We ran r2SCAN meta-GGA on diffusive transport of nitrogen in the bulk of tungsten (remark: this method missed its lab check) and found that its energy of the substitutional N above the most stable state of N there is 0.93 eV and its energy of the interstitial N above the most stable state of N there is 0.00 eV.
When grain-boundary diffusion of N in the bcc Mo Σ13 (510)[001] symmetric tilt boundary is calculated with DFT (PBEsol) (remark: the same calculation in r2SCAN missed its lab check), the segregation energy from its most stable site in bulk Mo (negative if bound) is -1.93 eV.
When the ligand transfer F* + CCl4 → Cl* + CFCl3, which hands Cl to a top Al atom (originally bonded to 3 O and 3 F) on fluorinated α-Al2O3(0001), θ(F) = 15.3 nm⁻² (surface unit cell of 1.37 nm²) is calculated with RPBE//r2SCAN+rVV10 (remark: r2SCAN+rVV10 missed its lab check on barriers; a lower path may exist; a surface atom is also pulled from its site; its electronic state is in doubt), the reverse barrier (from the adsorbed products) is 0.44 eV.
When the aqueous SiH2(GeH3)-GeH3 + OH⁻ reaction (Si–Ge cleavage, SiGe cluster model) (2 additional explicit H₂O, etchant at 1 mol L⁻¹, associative reaction path) is calculated with ωB97M-V/C-PCM//B3LYP-D4 (remark: this method missed its lab check; the change with temperature is unreliable; ωB97M-V's barriers for Ge and SiGe are far above those from measured etch rates), the log10 of the Eyring rate per bond in s⁻¹ (80 °C, 1 mol/L of etchant) is 6.5.
When a surface Ta atom (bonded to 10 Ta, and to 2 C and Hf of the adsorbate; 0.1 Å above the adsorbate-free surface's top heavy atom) beside intact adsorbed HfCp(NMe2)3 on bare Ta(110) (coverage 0.81 per nm²) is calculated with r2SCAN on r2SCAN+rVV10 geometries (remark: partly dissociated, with a bond stretched by over 18%), the Bader charge of Ta (ground state) is 0.19 e and the Bader charge of Ta (with the core hole, counting its charge) is -0.56 e.
When a metal with a share of the trapped electrons at interstitial H (charge -1; with two electrons trapped on metals) in a-InZnO (In:Zn = 1:2) is calculated with LAK on r2SCAN geometries (remark: such values missed their lab check, which had only other elements; a learned potential made the glass; most sites may ionize in a larger cell; most sites include a lasting rearrangement of the glass; most sites are probably less stable than at charge +1), the size of the quadrupole coupling C_Q of ¹¹⁵In (mean over 32 sites where that is In) is 285 MHz, the size of the quadrupole coupling C_Q of ¹¹⁵In (lowest of 32 sites where that is In) is 110 MHz, the size of the quadrupole coupling C_Q of ¹¹⁵In (highest of 32 sites where that is In) is 508 MHz, the scatter (1σ) of the size of the quadrupole coupling C_Q of ¹¹⁵In (over 32 sites where that is In) is 102 MHz, the size of the quadrupole coupling C_Q of ¹¹⁵In (mean over the 12 sites where it's bonded to 3 O) is 353 MHz and the size of the quadrupole coupling C_Q of ¹¹⁵In (mean over the 16 sites where it's bonded to 4 O) is 268 MHz.
When oxygen vacancy near the interface of silicon (110) with SiO2 (d = 4.3 Å from interface 1 into a-SiO2, local coordination 2 × Si) is calculated with TASK (remark: one site in one model; one charge is only metastable; the same calculation in HSE06 missed its lab check), the transition level above valence band of Si (+2/+1) is -0.57 eV, the transition level above valence band of Si (+2/0) is -1.79 eV and the transition level above valence band of Si (+1/0) is -3.01 eV.
When a surface In atom (bonded to 6 O; 1.0 Å below the adsorbate-free surface's top heavy atom) beside reacted WF6 (split into F5W (on In and O) and F (on In)) on bare bixbyite In2O3(111) (coverage 0.56 per nm²) is calculated with HSE06 ΔSCF on r2SCAN+rVV10 geometries (remark: its lab check passed, but had no case like this; other products may be lower), the core-level In 3d5/2 binding-energy shift (relative to the substrate's own line) is 0.08 eV.
We ran r2SCAN+rVV10//rev-vdW-DF2 on Si2H6 adsorbed on the Ir(211) surface precovered with 12.8 × 10^14 F atoms/cm² (1.09 nm² surface supercell) (remark: the same calculation in rev-vdW-DF2 missed its lab check on clean surfaces; the layer rearranges into a higher form than its reference, and a lower one may exist; a pose with a barely broken bond is lower; an adsorbed state may be short-lived; it may split as it lands) and found that its adsorption energy (negative if bound) is -1.60 eV.
When the indium-tantalum pair (InHf–TaHf) in m-hafnia (charge-state-specific ground-state geometry) is calculated with DD-r2SCAN (remark: not checked against measurements), the relaxation volume (charge +1, Fermi level at the valence band top) is -0.5 Å³ and the relaxation volume (charge +1, Fermi level at the conduction band bottom) is 0.8 Å³.
When an In atom (bonded to 3 C, and to Co of the surface) of intact adsorbed InMe3 on CoSi2(111) without adsorbates, its outer trilayer consisting of one Co plane between two Si planes (θ = 0.91 nm⁻²) is calculated with r2SCAN ΔSCF on r2SCAN+rVV10 geometries (remark: its lab check passed, but had no case like this; its calibration, in a metal, may not carry over; at best metastable, as a reacted form is lower), the core-level In 3d5/2 binding energy (from the Fermi level, calibrated to one measured line) is 442.37 eV.
We ran LAK on r2SCAN geometries on an O atom (bonded to 1 In and 3 Ga; to 1 In and 2 Ga without the defect; 3.43 Å from the defect) at an O vacancy holding one H (charge -1; as H on metal; the missing O was bonded to 1 In, 1 Ga and 1 Zn; nearest metals Ga at 1.7 Å, Zn at 1.7 Å, In at 2.4 Å, Ga at 2.6 Å and In at 2.9 Å) in InGaZnO4 in the amorphous phase (remark: such values missed their lab check; a learned potential made the glass; it may ionize in a larger cell; metals trap two of the electrons, and in HSE06 such forms are almost never as stable as charge +1; the sign means little, as η is near 1) and found that its quadrupole coupling C_Q of ¹⁷O is 2.69 MHz.
We ran r2SCAN+rVV10 on the band of the C-C stretch of CH bonded to two C and Ru (mixed with the bend of CH bonded to two C and Ru; the 3rd highest in wavenumber of 3 such; 2 modes per cell) at the reacting site after the step Si-H* + Ru(EtCp)(dmpd) → Si-Ru(EtCp)* + Hdmpd (dmpd = 2,4-dimethylpentadienyl) on (2×1)-reconstructed Si(100) surface with each dimer atom capped by a single H (1.2 nm² supercell) (remark: the product may have lower forms) and found that its harmonic wavenumber of the band's lowest mode is 1371 cm-1 and its harmonic wavenumber of the band's highest mode is 1385 cm-1.
We ran HSE06 on r2SCAN geometries on an O atom (bonded to 2 In and 2 Ga; 2.80 Å from the defect) at an O vacancy (charge +2; the missing O was bonded to 2 In and 1 Ga; nearest metals In at 2.1 Å, Ga at 2.2 Å, In at 2.5 Å, In at 2.9 Å and In at 3.1 Å) in a-InGaO (In:Ga = 1:2) (remark: such values missed their lab check; a learned potential made the glass; includes a lasting rearrangement of the glass) and found that its quadrupole coupling C_Q of ¹⁷O is 3.35 MHz.
When acetic acid adsorbed on α-cristobalite SiO2(101) with 4.9 Si-H per nm² (molecular adsorption, coverage 0.61 nm⁻²) is calculated with RPBE-D3//r2SCAN+rVV10 (remark: not checked against measurements; at best metastable, as a reacted form is lower in r2SCAN+rVV10), the adsorption energy (negative if bound) is -0.33 eV.
We ran LAK on r2SCAN geometries on an O atom (bonded to 3 Ga; 3.01 Å from the defect) at an O vacancy holding one H (charge +1; as H on metal; the missing O was bonded to 3 In and 1 Ga; nearest metals Ga at 1.9 Å, In at 2.3 Å, In at 2.6 Å, In at 2.7 Å and Ga at 3.6 Å) in a-InGaO (In:Ga = 1:1) (remark: such values missed their lab check; a learned potential made the glass) and found that its quadrupole coupling C_Q of ¹⁷O is 6.64 MHz.
We ran HSE06 ΔSCF on r2SCAN geometries on the beryllium-zirconium pair (BeAl–ZrAl) in aluminum nitride (charge 0, atom: Be with 4 N at 1.78 to 1.92 Å, part of the defect) (remark: such values missed their lab check, which had only other elements) and found that its core-level Be 1s binding-energy shift (relative to Be on Al's site at charge -1) is 0.64 eV.
When an O atom (bonded to 3 In and 1 Ga; 3.49 Å from the defect) at an O vacancy holding two H (charge +2; as one H on metal and a hydroxyl; the missing O was bonded to 1 In and 2 Ga; nearest metals Ga at 2.0 Å, Ga at 2.1 Å, In at 2.4 Å, In at 3.0 Å and Ga at 3.7 Å) in amorphous In-Ga oxide (In:Ga = 2:1) is calculated with HSE06 on r2SCAN geometries (remark: such values missed their lab check; a learned potential made the glass), the quadrupole coupling C_Q of ¹⁷O is 2.47 MHz.
We ran r2SCAN meta-GGA on niobium [Im-3m] ([100] tensile deformation with full transverse and shear relaxation) (remark: past the first instability in r2SCAN) and found that its distance between the Nb-Nb neighbours that the load stretches most (at 5% tensile strain) is 3.469 Å.
We ran r2SCAN meta-GGA on a calcium-for-silicon substitution (CaSi) in trimolybdenum silicide [Pm-3n] and found that its Bader charge of Ca is 1.02 e, its magnetic moment of Ca is 0 μB, its relaxation volume is 10.7 Å³ and its shortest Ca-Mo distance is 2.83 Å.
When an extra Br atom in amorphous TaN (in one cell, at the most stable site, with nearby atoms Ta 2.63, Ta 2.70, Ta 2.70, N 2.72, N 2.76, N 2.95, N 2.99, Ta 3.12 Å away, without zero-point energy) is calculated with r2SCAN meta-GGA (remark: not checked against measurements; a site's energy may be too low, if the glass itself settled; a most stable site has a host atom moved to another place, and a lower one may have been missed; a learned potential made the glass), the solution energy at the most stable site (per atom, from Br2 gas) is -0.48 eV.
We ran HSE06 hybrid DFT on C substituting for Si, plus added H, near the SiO2/4H-SiC(11-20) interface (distance 2.3 Å from interface 1 into 4H-SiC) (remark: one site in one model; this method missed its lab check) and found that its isotropic C-13 hyperfine coupling of the atom with the most spin (charge state 0) is 99.5 MHz.
When a C atom (in C4H12N2Si; bonded to 3 H and N; one of 3 alike) of the adsorbed product of the step N-SiH(NMe2)2* + H → N-SiH(NMe2)(NMeCH2)* + H2 (earlier: SiH(NMe2)3 binds at N-H and loses NMe2 as HNMe2) on β-Si3N4(0001) (6.0 NH2/nm², 6.0 NH/nm²) (θ = 0.67 nm⁻²) is calculated with HSE06 ΔSCF on r2SCAN+rVV10 geometries (remark: its lab check passed, but had no case like this; the product may have lower forms), the core-level C 1s binding energy (from the vacuum level of the adsorbate-free surface, calibrated to one measured line) is 290.13 eV.
When the nitrogen-sulfur pair (NP–SP) in indium phosphide (charge +1, Cs symmetry, local vibrational mode: the 3rd highest of 3) is calculated with r2SCAN meta-GGA, the share of the mode's kinetic energy (on the defect's N) is 0.94 and the angle of the motion from a ⟨111⟩ direction (for the defect's N) is 1 degrees.
We ran TASK on V_O + H near the interface of a-ZrO2 on a-Al2O3 (d_int = 5.2 Å (in a-Al2O3, from interface #1)) (remark: one site in one model; one charge is only metastable; the glass itself may hold the carrier; the passivant doesn't stay bonded at the defect; includes a wider rearrangement of the stack; the same calculation in HSE06 missed its lab check) and found that its transition level above valence band of amorphous ZrO2 (+2/+1) is -0.82 eV.
We ran one-shot HSE06 on r2SCAN+rVV10 orbitals and geometries on a free-standing HfO2 slab (parent phase: polar orthorhombic Pca21, orientation: (010), cation layers: 6) (polar axis c, 2×1 cell, bare, doped with 1 Si for Hf per 53 Å² cell, dopants in the outermost cation layer at the face with the higher vacuum level before doping) (remark: not checked against measurements; the k-mesh can miss a band edge) and found that its ionisation energy (face with the higher vacuum level before doping) is 8.75 eV, its ionisation energy (face with the lower vacuum level before doping) is 8.89 eV, its electron affinity (face with the higher vacuum level before doping) is 3.18 eV, its electron affinity (face with the lower vacuum level before doping) is 3.32 eV and its calculated band gap (counting any surface states) is 5.6 eV.
We ran ωB97M-V/C-PCM//B3LYP-D4 on Si-Si bond cleavage by aqueous HF2⁻ at SiH2-SiH2 in the SiH2(SiH2)5 ring cluster model of amorphous silicon (3 additional explicit water molecules, 1 M etchant, associative pathway, not the lowest path found) (remark: this method missed its lab check) and found that its Gibbs energy barrier at 25 °C (largest rise from the reactants or any minimum reached first) is 109.3 kJ/mol.
When a free-standing (101) film of 8 cation layers cut from polar orthorhombic (Pca21) ZrO2 (polar axis c, with 3 × (O replaced by NH) on each face per 37 Å² cell) is calculated with one-shot HSE06 on r2SCAN+rVV10 orbitals and geometries (remark: this method missed its lab check; it may have no barrier to the lower form; sensitive to the arrangement of H; only metastable; the k-mesh can miss a band edge), the ionisation energy (from the bulk band edge, polarization's positive face) is 5.85 eV and the ionisation energy (from the bulk band edge, polarization's negative face) is 7.39 eV.
We ran ωB97M-V/SMD//B3LYP-D4 on the first transition state of In-P bond scission in InCl2(H2O)-PH2 (cluster model of InP) by acid hydrolysis with H3O⁺ in water (3 further explicit waters, etchant at 1 mol/L, hydrolysis; at this point: 2 H transfers) and found that its In-P Wiberg bond order (bond to the leaving group) is 0.75, its intrinsic atomic orbital charge on the central In is 1.16 e and its intrinsic atomic orbital charge on the leaving P is -0.01 e.
When a ruthenium-for-silicon substitution (RuSi) in nickel disilicide [Fm-3m] is calculated with r2SCAN meta-GGA, the Bader charge of Ru is -0.54 e, the magnetic moment of Ru is 0 μB, the relaxation volume is -3.3 Å³, the shortest Ru-Si distance is 2.50 Å and the shortest Ru-Ni distance is 2.59 Å.
We ran r2SCAN meta-GGA on As substituting for Pt at the unstable stacking fault for 1/6[11-2] slip on (111) in platinum [Fm-3m] and found that its Bader charge of As (on the site nearest the fault plane) is 0.51 e, its distance from As to its nearest atom (on the site nearest the fault plane) is 2.574 Å, its Bader charge of As (far from the fault) is 0.51 e, its distance from As to its nearest atom (far from the fault) is 2.647 Å and its relaxation volume (far from the fault) is 1.1 Å³.
We ran r2SCAN+rVV10 on (Al, V):HfO2, antipolar orthorhombic Pbca, Al/(all cations) = 6.25%, V/(all cations) = 6.25% (σ = 0, single SQS configuration, Hf28Al2V2O64) and found that its volume per cation site is 32.08 Å³.